Calculated properties

When a near-interface Si dangling bond with three Si back-bonds at Al2O3/Si(001) (0.9 Å into the Si from interface 1, the upper (001) face of Si against Al2O3, total charge 0, reaction: Si-H + NH3 → Si-NH2 + H2) is calculated with r2SCAN meta-GGA (remark: one path at one site in one model; an end point may not be fully relaxed; more than one step, with one saddle converged; the path dips below its start; only H's modes are counted; not checked against measurements), the ΔE_ZPE‡ (forward, H) is -0.175 eV, the ΔZPE of the forward barrier for D is -0.124 eV, the ZPE(transition state) − ZPE(final state) for hydrogen is -0.037 eV, the ΔZPE‡_rev (D) is -0.026 eV, the reaction ZPE change, products minus reactants, with ¹H is -0.138 eV and the ΔE_ZPE (reaction, D) is -0.098 eV.